Simulation summary

Crystal, Space group, Functional, Result
CsCrSnF6, Cm, r2SCAN+U, formation energy per atom -2.87 eV/atom
NbTe5, Cmcm, r2SCAN+rVV10, DOS at the Fermi level 0.40 per eV per atom
Ca4Pd3Au, P4/mmm, r2SCAN meta-GGA, Pd 4d orbital occupancy per atom 9.7; Pd 4d-band center vs. EF (occupied states) -2.70 eV; Au 5d orbital occupancy per atom 9.8; Au 5d-band center vs. EF (occupied states) -4.87 eV
Np2BrCl5, Pm, r2SCAN+U, absolute local spin moment on Np including SOC 3.65 μB; net spin moment μS from a spin-orbit calculation 7.77 μB per formula unit
Ba4Au2Bi5, P2/m, r2SCAN+rVV10, ρλ along the worst axis 58.6 ×10⁻¹⁶ Ω m²
Sb3O7F, Cmmm, r2SCAN shifted to the HSE06 gap, real part of the refractive index for E ∥ a at 589 nm 2.13; refractive index nb at 589 nm 2.08; RI at 589 nm (along c) 2.04
Ta3CSb, Cmcm, r2SCAN meta-GGA, formation energy per atom -0.31 eV/atom
Fe2NiAl4, I4/mmm, r2SCAN meta-GGA, N_3d(EF) of Fe in states/(eV·Fe atom) 0.58; N_3d(EF) of Ni in states/(eV·Ni atom) 0.30; N_3p(EF) of Al in states/(eV·Al atom) 0.050
RbLiUTe3, Cmcm, r2SCAN+rVV10, splitting between the top valence band and the next same-spin band 0.01 eV
CoPdGe4, R-3m, r2SCAN meta-GGA, Ge 4p orbital occupancy per atom 2.6; Ge 4p-band center vs. EF (occupied states) -4.11 eV
KCo2As2, I4/mmm, r2SCAN meta-GGA, absorption cross section per unit volume of a small sphere in water from 400 to 700 nm 18 μm²/μm³; absorption cross section per unit volume of a small sphere in water from 700 to 1350 nm 6.2 μm²/μm³
potassium hexabromorhenate(IV), C2/m, r2SCAN+rVV10, "hole effective mass along [010] 1.3 m₀; m*h,∥c 1.4 m₀"